Computed values

compound & symmetry & system & functional & remark & result \\
\hline
Cd4Hg2SeSTe4 & C222 & - & PET-OMat-S (machine-learned potential) & - & B$_{0}$ 38 GPa \\
ZrSnS3Se & Pmn21 & sheet, 3 layers & r2SCAN+D3(BJ) & - & theoretical energy band gap 0.43 eV \\
zinc metagermanate ilmenite & - & - & SevenNet-l3i5 (machine-learned potential) & - & ΔH$_{f}$ -1.55 eV atom⁻¹ \\
monoclinic AgAs$_{2}$(001) surface & P2$_{1}$/c & film thickness 3.9 Å & sX-LDA & doubtful: it includes the strain energy of another functional's geometry & surface energy γ 0.77 J/m² \\
orthorhombic Al$_{4}$NP$_{2}$As & Pmm2 & neutral vacancy on the N sublattice, 32-atom supercell & SCAN & - & theoretical largest gap near E$_{F}$ 0.804 eV; theoretical energy separation between the highest filled and lowest empty states 0.000 eV \\
La2Pd6Al & P-3m1 & (10-10) surface, 19.8 Å film & hybrid DFT (HSE06) & - & E$_{vac}$ − E$_{F}$ 3.16 eV \\
rhombohedral Y$_{8}$CN$_{3}$ & R$\bar{3}$m & Y-site La (next to 3 N), substituted fraction x = 1/32 & r2SCAN+SOC & - & N(E) within ~0.4 eV of E$_{F}$ 0.700 states/eV per atom \\
tetragonal Zn$_{2}$GaPN$_{4}$(100) surface & I$\bar{4}$ & film thickness 11.1 Å & DFT (LDA) & - & EA 5.71 eV \\